Q: What does transition-state theory on optB88-vdW//r2SCAN+rVV10 give for the reaction N-H* + RuO4 → N-RuO3(OH)* on TiN(111) capped with a complete NH layer in place of the next N layer (0.93 nm² cell, gas at 10 Pa) (remark: r2SCAN+rVV10 missed its lab check on sticking probabilities; a structure isn't fully relaxed; includes a rearrangement of the surface)?
A: The Arrhenius activation energy Ea with the adsorbed state as initial state, T = 250 °C is 0.66 eV, the log10(k/s⁻¹) from the adsorbed state at 250 °C is 5.9 and the log10 of forward reaction events per site per second at 250 °C, disregarding the reverse reaction is 4.2.